First-principles data

1. the gas-phase dissociation CrO2(NH2)2 → CrO(NH2)2 + O: B2GP-PLYP-D3(BJ)//ωB97X-D3(BJ) (remark: not checked against measurements; the double hybrid and the other functionals disagree; a structure keeps a stray imaginary mode; spin-contaminated) energy required to break the bond at T = 0 K 6.31 eV
2. cleavage of the W(CO)2–NO bond in gas-phase W(CO)2(NO): CCSD(T)//ωB97X-D3(BJ) (remark: not checked against measurements; some of this molecule's thresholds have a large triples correction) energy required to break the bond at T = 0 K 3.30 eV
3. unimolecular decomposition of InOCl(g) to InCl(g) and O(g): ωB97M-V//ωB97X-D3(BJ) (remark: not checked against measurements) energy required to break the bond at T = 0 K 2.07 eV
4. the gas-phase dissociation RuCp(CO) → Ru(CO) + Cp: ωB97M-V//ωB97X-D3(BJ) (remark: not checked against measurements) energy required to break the bond at T = 0 K 3.56 eV
5. gas-phase dissociation PH2(SMe) → PH2 + SMe: PBE0-D3(BJ)//ωB97X-D3(BJ) (remark: not checked against measurements) energy required to break the bond at T = 0 K 2.69 eV
6. unimolecular decomposition of FeOCl(g) to FeCl(g) and O(g): B2GP-PLYP-D3(BJ)//ωB97X-D3(BJ) (remark: not checked against measurements; a ground state's spin is unsure) energy required to break the bond at T = 0 K 4.63 eV
7. the gas-phase dissociation WO2Br2 → WO2Br + Br: ωB97M-V//ωB97X-D3(BJ) (remark: not checked against measurements) energy required to break the bond at T = 0 K 3.82 eV
8. gas-phase dissociation Sn(tBu)(NMe2)2 → Sn(tBu)(NMe2) + NMe2: PBE0-D3(BJ)//ωB97X-D3(BJ) (remark: not checked against measurements) energy required to break the bond at T = 0 K 1.18 eV
9. unimolecular decomposition of BFCl2(g) to BFCl(g) and Cl(g): r2SCAN-D4//ωB97X-D3(BJ) (remark: not checked against measurements) energy required to break the bond at T = 0 K 5.04 eV
10. gas-phase dissociation SiMe2(NC4H8) → SiMe(NC4H8) + CH3, ligand: pyrrolidino: r2SCAN-D4//ωB97X-D3(BJ) (remark: not checked against measurements) energy required to break the bond at T = 0 K 2.10 eV
11. gas-phase dissociation BCl(OiPr) → B(OiPr) + Cl: ωB97M-V//ωB97X-D3(BJ) (remark: not checked against measurements) energy required to break the bond at T = 0 K 3.04 eV
12. cleavage of the Mg(NH2)–NH2 bond in gas-phase Mg(NH2)2: PBE0-D3(BJ)//ωB97X-D3(BJ) (remark: not checked against measurements) energy required to break the bond at T = 0 K 3.38 eV
13. unimolecular decomposition of VF4(g) to VF3(g) and F(g): CCSD(T)//ωB97X-D3(BJ) (remark: not checked against measurements; some of this molecule's thresholds have a large triples correction; a structure keeps a stray imaginary mode) energy required to break the bond at T = 0 K 4.68 eV
14. gas-phase dissociation Si(allyl)Cl3 → Si(allyl)Cl2 + Cl: PBE0-D3(BJ)//ωB97X-D3(BJ) (remark: not checked against measurements) energy required to break the bond at T = 0 K 4.66 eV
15. gas-phase dissociation AlMe(SiMe3) → Al(SiMe3) + CH3: B2GP-PLYP-D3(BJ)//ωB97X-D3(BJ) (remark: not checked against measurements) energy required to break the bond at T = 0 K 2.18 eV
16. gas-phase dissociation PhPO3H2 → C6H6O2P (SMILES O=[P](O)c1ccccc1) + OH, parent molecule: phenylphosphonic acid: PBE0-D3(BJ)//ωB97X-D3(BJ) (remark: not checked against measurements) energy required to break the bond at T = 0 K 4.86 eV